Computed values

- m-Hf$_{0.5}$Zr$_{0.5}$O$_{2}$ (001) slab in vacuum (P21/c, 2 cation layers), alternating Hf and Zr planes, bare surfaces: HSE06 on r2SCAN+rVV10 geometries (remark: not checked against measurements) E(parent bulk) − E(monoclinic P21/c bulk) 0.1 meV per cation
- freestanding ZrO$_{2}$ membrane with (110) faces and 6 cation layers, derived from the tetragonal P42/nmc polymorph, top and bottom surfaces each with 1 HCl added per 26 Å², Miller indices of the 3.6 × 3.6 × 5.2 Å cell: PBEsol on r2SCAN+rVV10 geometries (remark: not checked against measurements) E(parent bulk) − E(monoclinic P21/c bulk) 78.7 meV per cation